DFT results

Ti6HfSiC4 [P-6m2], point defect V_Ti× (site 3 of 3), 48-atom supercell, referenced to the pure elements
functional: SG4
remark: doubtful: it includes the strain energy of another functional's geometry
formation energy E_f: 7.94 eV

NpAl2 [Fd-3m], neutral Np-on-Al antisite, 24-atom cell, Np-rich
functional: r2SCAN
remark: doubtful: it includes the strain energy of another functional's geometry
formation energy E_f: 1.91 eV